compound, case, theory, remark, "FS energy referenced to the separated reactants, neutral dangling bond and gas-phase NH3 [eV]"
"a Si dangling bond (backed by one Ge, one O and one Si) near the interface of HfO2/SiO2 on Si0.75Ge0.25(001) strained to Si", "0.6 Å into the Si0.75Ge0.25 from interface 1, the upper (001) face of Si0.75Ge0.25 against SiO2, total charge 0, reaction: Si• + NH3 → Si-NH2 + H", LC-ωPBE, "one path at one site in one model; the bonds that change differ from those named; the released atom ends up bonded, not free; the products have a lower arrangement; not checked against measurements", 0.35